DFT results

AuGaSeTe [No. 9] / HSE06 (remark: doubtful: it relaxed to a cell whose proportions differ from the given one's by over 8%) / formation energy from the elements: -0.37 eV per atom
Al2AsB2NP2 [No. 5] / SCAN (remark: doubtful: it includes the strain energy of another functional's geometry) / formation energy from the elements: -0.44 eV per atom
PbPt4Si3Ti4 [No. 121] / OFR2 (remark: doubtful: it includes the strain energy of another functional's geometry) / formation energy from the elements: -0.88 eV per atom
CHfMoN [No. 31] / PET-MAD-S 1.6 (machine-learned potential) / formation energy from the elements: -0.71 eV per atom
N6Nb3Ti2Zr [No. 123] / HSE06 / formation energy from the elements: -1.42 eV per atom
Ag3Cu2La [No. 191] / HSE06 / formation energy from the elements: -0.12 eV per atom
Ta2Nb4C3 [P3m1] / vdW-DF3-opt1 (remark: doubtful: it includes the strain energy of another functional's geometry) / formation energy from the elements: -0.59 eV per atom
B4Nb [No. 194] / SevenNet-l3i5 (machine-learned potential) / formation energy from the elements: -0.25 eV per atom
AgAuCaY [No. 216] / rev-vdW-DF2 / formation energy from the elements: -0.60 eV per atom
BiO6PSr [No. 149] / PBEsol / formation energy from the elements: -1.88 eV per atom
BaCuAlSi2 [I-4m2] / PET-OMat-S (machine-learned potential) / formation energy from the elements: -0.28 eV per atom
AgPd4Sr [No. 216] / r2SCAN / formation energy from the elements: -0.35 eV per atom
Br5ClCs2Ge [No. 107] / HSE06 / formation energy from the elements: -1.32 eV per atom
Hg3ZnS3Te [R3m] / r²SCAN+D3(BJ)-ATM / formation energy from the elements: -0.37 eV per atom
AcRb2Te4Y [No. 10] / AM05+SOC (remark: doubtful: it includes the strain energy of another functional's geometry) / formation energy from the elements: -1.37 eV per atom
CoAsO4 [C2/m] / r²SCAN+rVV10 / formation energy from the elements: -1.31 eV per atom
PtZnGa [P-62m] / PET-OMat-S (machine-learned potential) / formation energy from the elements: -0.46 eV per atom
MgN4SiY2 [No. 121] / MACE-MPA-0 (machine-learned potential) / formation energy from the elements: -1.20 eV per atom
A15 GeV3 / RPA@r²SCAN / formation energy from the elements: -0.38 eV per atom [measured: formation enthalpy -141.2 kJ/mol (cubic, 298 K)]
Al3Ni2Rh [No. 123] / PET-OMat-S (machine-learned potential) / formation energy from the elements: -0.78 eV per atom
molybdenum hemicarbide [No. 164] / BEEF-vdW / formation energy from the elements: -0.09 eV per atom [measured: Mo2C (phase not stated): formation enthalpy -45.56 kJ/mol (298 K)]
Co2MnPd3Ti3Zr3 [No. 35] / PBEsol (remark: doubtful: it relaxed to a cell whose proportions differ from the given one's by over 8%) / formation energy from the elements: -0.47 eV per atom
As5GaSc4 [No. 44] / optB88-vdW (remark: doubtful: it includes the strain energy of another functional's geometry) / formation energy from the elements: -0.78 eV per atom
AsCa2NSr [No. 123] / PET-MAD-S 1.6+D3(BJ) (machine-learned potential) / formation energy from the elements: -1.27 eV per atom